DFT results

Formula & Symmetry & System & Functional & Remark & Result \\
\hline
Y4Ir2Pd & C2/m & - & HISS & - & density of states within about 0.4 eV of the Fermi level 0.418 states/eV per atom \\
HfZr2MoN4 & P3m1, no. 156 & phosphorus-for-nitrogen substitution (next to 3 Hf and 3 Mo), 1 of 16 replaced & r²SCAN & - & density of states within about 0.4 eV of the Fermi level 0.364 states/eV per atom \\
ordered SrAuP0.5As0.5 & P-6m2, no. 187 & (11-20)-oriented surface, thickness t = 11.0 Å & BLYP & doubtful: it includes the strain energy of another functional's geometry & surface energy 0.49 J/m² \\
WCo4Al & P-3m1 & (10-10) surface, 12.0 Å film & HISS & - & net moment 1.29 μB per atom \\
In3Se & R-3m & (11-20) surface, 7.8 Å film & vdW-DF3-opt1 & doubtful & density of states within about 0.2 eV of the Fermi level 0.363 states/eV per atom \\
TaNb8 & - & (100)-oriented film, roughly 10 Å in thickness, outermost Nb sites occupied by Cr & HSE & - & spin polarisation near the Fermi level 5.41 %; largest spin moment on one atom 3.505 μB \\
Zr3TaSe8 & C2/m, no. 12 & 2D form, thickness 1 layer & optB88-vdW & - & calculated band gap 0.00 eV \\
AgRhF5 & C2/c & neutral F vacancy (site 3 of 3), 28-atom cell, from the pure elements & GGA-PBEsol & - & defect formation energy 3.09 eV \\
orthorhombic Pt3Si & - & (001)-oriented surface, thickness t = 5.5 Å & HSE & - & calculated band gap 0.00 eV \\
SnSi3C & R3m, no. 160 & - & GGA-PBEsol & - & energy of formation 0.46 eV per atom \\
Ba4Cu3O6Se & Im-3m, no. 229 & neutral oxygen self-interstitial, calculated in a cell of 28 atoms & GGA-PBEsol & - & density of states within about 0.4 eV of the Fermi level 0.160 states/eV per atom \\
anti-CdI2-type Ti2O & P-3m1 & Au substituting for Ti, 12.5% Au & PBEsol+DMFT & - & largest lasting moment of a d shell in the paramagnet 0.218 μB; largest instantaneous moment of a d shell 1.589 μB \\
ordered CuAl0.5Ga0.5Br4 & C2, no. 5 & - & LDA & - & mean electron mass 0.37 electron masses \\
Mn3NiSn8 & P422 & - & MACE-MPA-0 (machine-learned potential) & not the ground state & volume 20.2 Å³ per atom \\
Nb2S & C2/m, no. 12 & nitrogen-for-sulfur substitution (site 1 of 2), 1 of 12 replaced & r²SCAN & - & lattice constant a 13.77 Å; lattice constant b 3.347 Å; lattice constant c 9.097 Å; mean distance from the doped site to its 6 nearest neighbours 2.330 Å; change in volume per atom -1.363 % \\
GdCoSi3 & Fmm2, no. 42 & - & GGA-PBEsol & - & net moment 1.37 μB per atom \\
Rb2AgCoCl6 & Fm-3m, no. 225 & neutral silver-on-rubidium antisite defect, calculated in a cell of 40 atoms & r²SCAN & - & mean outward shift of the defect site's first shell of neighbours -0.037 Å; largest shift of a host atom 0.664 Å \\
Sr2PtZn3Ge4 & P-4m2, no. 115 & neutral germanium vacancy (site 1 of 3), supercell size: 30 atoms, reference: pure elements & GGA-PBEsol & - & defect formation energy 0.63 eV \\
Y4FeGe8 & Pmm2, no. 25 & neutral germanium vacancy (site 4 of 8), supercell size: 26 atoms, reference: pure elements & PET-OMat-S (machine-learned potential) & - & defect formation energy 1.55 eV \\
Mo6MnTe6 & C2/m, no. 12 & neutral oxygen at an interstitial site, calculated in a cell of 26 atoms & GGA-PBEsol & not the ground state & density of states within about 0.4 eV of the Fermi level 0.243 states/eV per atom; spin polarisation near the Fermi level -27.27 %; net spin moment of the cell 9.549 μB; largest spin moment on one atom 4.547 μB \\
TaVSi & P4/nmm, no. 129 & (100)-oriented surface, thickness t = 12.3 Å & HSE & - & calculated band gap 0.00 eV \\
Zn3SSeTe & Imm2 & (100) surface, 8.1 Å film & GGA-PBEsol & - & electron affinity 3.74 eV \\
HfZrRuRh & F-43m, no. 216 & - & HISS+SOC & - & density of states within about 0.2 eV of the Fermi level 0.642 states/eV per atom \\
Y3Rh2In & P4/mmm, no. 123 & (110)-oriented surface, thickness t = 7.2 Å & PET-MAD-S 1.6 (machine-learned potential) & - & surface energy 1.21 J/m² \\
PtPd2Ge4 & R-3m & (10-11) surface, 13.5 Å film & HSE & doubtful: it includes the strain energy of another functional's geometry & surface energy 0.80 J/m² \\
MgZr2Pt & - & (110)-oriented film, roughly 12 Å in thickness, outermost Mg sites occupied by Cd & GGA-PBEsol & - & density of states within about 0.2 eV of the Fermi level 0.699 states/eV per atom \\
CaNbB4 & P6/mmm & (11-20) surface, 7.7 Å film & HSE12s & doubtful: it includes the strain energy of another functional's geometry & surface energy 2.66 J/m² \\
Ta2WAl & P4/mmm, no. 123 & - & vdW-DF3-opt1 & - & density of states within about 0.4 eV of the Fermi level 0.605 states/eV per atom \\
Sr2Ca4La & P3m1 & (11-20) surface, 3.9 Å film & WC & doubtful & work function 1.37 eV \\
PtNiCu3 & Imm2, no. 44 & (010)-oriented surface, thickness t = 3.5 Å & r²SCAN & - & calculated band gap 0.00 eV \\
Sc3IrO & Cmcm, no. 63 & neutral oxygen vacancy, calculated in a cell of 30 atoms & GGA-PBEsol & - & density of states within about 0.4 eV of the Fermi level 0.810 states/eV per atom \\
Hg2ZnS3 & Cmc2_1, no. 36 & (100)-oriented surface, thickness t = 6.0 Å & HISS & - & calculated smallest direct gap 2.925 eV \\